Calculations on the (010) surface of SiOS (space group P212121) with r²SCAN+D4 yield a surface energy of 1.23 J/m².
Calculations on the (01-3) surface of K3Pb5ThF17 (space group P1) with r2SCAN yield a surface energy of 0.39 J/m².
Calculations on Cu₂In₉O₂N₆(103) surface (space group I-4m2) with r2SCAN yield a surface energy of 1.01 J/m².
Calculations on the (010) surface of Ir2AlSb3Te2 (space group Pc) with r2SCAN yield a surface energy of 1.52 J/m².